First-principles data

| compound | symmetry | method | cell volume per atom [A^3/atom] |
|---|---|---|---|
| RuPt | P4/mmm, no. 123 | DFT-PBEsol | 14.1 |